First-principles data

We ran transition-state theory on r2SCAN+rVV10 on the reaction Zr-O-H* + InMe3 → Zr-O-InMe2* + CH4 (next cycle's ligand exchange; following O-H* + ZrCl4 → O-ZrCl3* + HCl and then O-ZrCl3* + H2O → O-ZrCl2(OH)* + HCl and then O-ZrCl2(OH)* + H2O → O-ZrCl(OH)2* + HCl and then O-ZrCl(OH)2* + H2O → O-Zr(OH)3* + HCl; the grafted Zr is bonded to one O and one OH of the surface) on OH-terminated α-cristobalite SiO₂(101) with 4.9 OH nm⁻² as single silanols (1.63 nm² supercell) (remark: this method missed its lab check on barriers) and found that its common logarithm of the rate coefficient in s⁻¹ for reaction from the adsorbed state at T = 400 °C is 7.9.